First-principles data

Formula	Symmetry	System	measured	Functional	Result
ScInAlN3	P3m1	-	-	DFT (PBEsol)	elastic constant C33 438.9 GPa; elastic constant C44 111.8 GPa; Poisson's ratio (Hill average) 0.251; longitudinal speed of sound in a polycrystal 8.032 km/s; transverse speed of sound in a polycrystal 4.633 km/s; elastic Debye temperature 695.6 K
cubic ZnTe	#216	biaxially strained by -1.5% in the (110) plane, cell otherwise fixed	unstrained ZnTe (F-43m): band gap = 2.26 eV (bulk)	DFT (PBE)	theoretical band gap 1.44 eV